{"formula": "PdAuNiSn2", "sg": "P3m1", "case": "-0.5% (10-10) biaxial strain", "xc": "LDA (VWN)", "density of states within about 0.2 eV of the Fermi level [states/eV per atom]": 0.420}
{"formula": "K2HfCl2I4", "sg": "C2/m", "case": "uniaxially strained by +2.4% along [001]", "xc": "r2SCAN", "energy relative to the unstrained cell [meV/atom]": 1.260, "uniaxial stress, positive in tension [GPa]": 0.425}
{"formula": "RbLiAg2Te2", "sg": "P-3m1", "xc": "r2SCAN", "volume [Å³ per atom]": 28}
{"formula": "Ta5W3N8", "sg": "C2/m", "xc": "rVV10", "density of states within about 0.4 eV of the Fermi level [states/eV per atom]": 0.363}
{"formula": "TaTiNb4Si4", "sg": "P4/m", "case": "+1% (001) biaxial strain", "xc": "HSE06", "density of states within about 0.2 eV of the Fermi level [states/eV per atom]": 0.407, "energy relative to the unstrained cell [meV/atom]": 4.132, "mean in-plane stress, positive in tension [GPa]": 4.048}
{"formula": "V2Al", "sg": "Cmcm", "xc": "PET-MAD-S 1.6 (machine-learned potential)", "bulk modulus [GPa]": 139}
{"formula": "InGaS2", "sg": "Pmn21", "case": "-0.8% uniaxial strain along [010]", "xc": "PBEsol", "remark": "doubtful: it relaxed to a cell whose proportions differ from the given one's by over 8%; without LO-TO splitting", "top optical phonon [cm⁻¹]": 358}
{"formula": "MoV2C2", "sg": "R-3m", "xc": "PBEsol", "resistivity at 300 K [μΩ cm]": 31}
{"formula": "Li3N", "sg": "Pm-3m", "case": "+1.5% uniaxial strain along [001]", "xc": "HSE06", "computed band gap [eV]": 1.7, "expt.": "unstrained Li3N (P6/mmm): band gap 2.2 eV (300 K)"}
{"formula": "Be5ZnO6", "sg": "P31m", "xc": "r2SCAN", "mean lattice thermal conductivity at 300 K [W/(m K)]": 44.48, "lattice thermal conductivity across the c axis at 300 K [W/(m K)]": 42.72, "lattice thermal conductivity along the c axis at 300 K [W/(m K)]": 48.01, "mean lattice thermal conductivity at 300 K with a single isotope of each element [W/(m K)]": 46.21}
{"formula": "NBrCl", "sg": "P-1", "case": "+1.6% biaxial strain in the (100) plane", "xc": "rVV10", "lowest optical phonon at the zone centre (negative if imaginary) [cm⁻¹]": 37.55}
{"formula": "ordered KNa0.5Li0.5S0.5Se0.5", "sg": "Pmm2", "case": "+0.5% (100) biaxial strain", "xc": "r2SCAN", "computed band gap [eV]": 3.1}